Simulation summary

[PBEsol] (101)-oriented GaCuHf₄ surface (No. 124), film 4.0 angstroms in thickness: surface energy = 1.97 J/m2
[WC] Sr2Ni4GeSi (P-3m1), (10-10) surface, 10.5 Å film (remark: doubtful: it includes the strain energy of another functional's geometry): surface energy = 1.77 J/m2
[MS0] (001)-oriented CaGeO₃ surface (No. 15), film 8.0 angstroms in thickness (remark: doubtful: it includes the strain energy of another functional's geometry): surface energy = 1.04 J/m2
[BEEF-vdW] Ti2TaMo3 (P4mm), (110) surface, 6.7 Å film (remark: doubtful: it includes the strain energy of another functional's geometry): surface energy = 2.41 J/m2
[r2SCAN] LiRaFeF6 (P312), (11-20) surface, 8.0 Å film: surface energy = 0.58 J/m2
[HSE06] (11-20)-oriented SnTi₄N₂O surface (No. 187), film 6.1 angstroms in thickness (remark: doubtful: it includes the strain energy of another functional's geometry): surface energy = 1.85 J/m2
[Stillinger-Weber (force field)] (11-20)-oriented Zn₂HgS₃ surface (No. 156), film 9.7 angstroms in thickness: surface energy = 0.95 J/m2
[SCAN] (001)-oriented TiZrO₄ surface (No. 4), film 15.3 angstroms in thickness (remark: doubtful: it includes the strain energy of another functional's geometry): surface energy = 2.69 J/m2
[optPBE-vdW] Ti5Mo (P-1), (001) surface, 6.6 Å film (remark: doubtful: it includes the strain energy of another functional's geometry): surface energy = 1.88 J/m2
[HSE06] (001)-oriented Pt₈Ir surface (No. 139), film 7.8 angstroms in thickness (remark: doubtful: it includes the strain energy of another functional's geometry): surface energy = 2.05 J/m2
[BEEF-vdW] (010)-oriented Mg₃SSe₂ surface (No. 71), film 10.7 angstroms in thickness (remark: doubtful: it includes the strain energy of another functional's geometry): surface energy = 0.41 J/m2
[EAM (force field)] (100)-oriented Au₈Co surface (No. 139), film 8.7 angstroms in thickness (remark: not the ground state): surface energy = 1.18 J/m2
[MS1] (110)-oriented SnPd₅ surface (No. 12), film 10.8 angstroms in thickness (remark: doubtful: it includes the strain energy of another functional's geometry): surface energy = 1.59 J/m2
[r2SCAN] (010)-oriented AlInTe₃ surface (No. 14), film 16.2 angstroms in thickness: surface energy = 0.18 J/m2
[PET-OMAD-S (machine-learned potential)] (110)-oriented BiSnAu surface (No. 216), film 9.7 angstroms in thickness: surface energy = 0.43 J/m2
[LDA] (001)-oriented BiO₂ surface (No. 15), film 14.6 angstroms in thickness (remark: doubtful: it includes the strain energy of another functional's geometry): surface energy = 1.35 J/m2
[HSE06] (001)-oriented InNb₄Te₄Se₄ surface (No. 216), film 16.5 angstroms in thickness (remark: doubtful: it includes the strain energy of another functional's geometry): surface energy = 0.13 J/m2
[r2SCAN+SOC] (110)-oriented GaPdZr₂ surface (No. 123), film 10.7 angstroms in thickness: surface energy = 1.58 J/m2
[vdW-DF2] (001)-oriented Pd₄Te surface (No. 114), film 5.7 angstroms in thickness (remark: doubtful: it includes the strain energy of another functional's geometry): surface energy = 0.60 J/m2
[r2SCAN+SOC] (100)-oriented PdRbCsSe₂ surface (No. 44), film 3.8 angstroms in thickness (remark: doubtful: it includes the strain energy of another functional's geometry): surface energy = 0.49 J/m2
[MACE-MPA-0 (machine-learned potential)] (010)-oriented Al₆CuRu₃ surface (No. 38), film 6.5 angstroms in thickness: surface energy = 1.49 J/m2
[PBEsol] (100)-oriented Al₃PAs₂ surface (No. 119), film 4.0 angstroms in thickness: surface energy = 0.71 J/m2
[HSE06] Hf2Ru6C (Fm-3m), (111) surface, 13.7 Å film (remark: doubtful: it includes the strain energy of another functional's geometry): surface energy = 2.79 J/m2
[r2SCAN] (001)-oriented PtNbSi surface (No. 62), film 7.4 angstroms in thickness: surface energy = 2.31 J/m2
[r2SCAN] LaAg2Zn2 (I4/mmm), (100) surface, 6.4 Å film: surface energy = 0.99 J/m2
[r2SCAN] Ti3InN (C2/m), (010) surface, 6.2 Å film: surface energy = 1.73 J/m2
[SevenNet-0 (machine-learned potential)] (100)-oriented Ni₂PtMo surface (No. 119), film 7.3 angstroms in thickness: surface energy = 2.08 J/m2
[PET-OMat-S (machine-learned potential)] (110)-oriented SnTiS₃Se surface (No. 44), film 15.1 angstroms in thickness: surface energy = 0.24 J/m2
[MACE-MPA-0 (machine-learned potential)] ZrPS (P4/nmm), (100) surface, 7.1 Å film: surface energy = 0.90 J/m2
[r2SCAN+SOC] Sr2LaRh (R3m), (11-20) surface, 10.4 Å film: surface energy = 0.53 J/m2
[PET-OMat-S (machine-learned potential)] (110)-oriented RuAsSe surface (No. 14), film 8.2 angstroms in thickness: surface energy = 1.14 J/m2
[optB88-vdW] Fe2NiAs (I-4), (100) surface, 9.1 Å film (remark: doubtful: it includes the strain energy of another functional's geometry): surface energy = 1.54 J/m2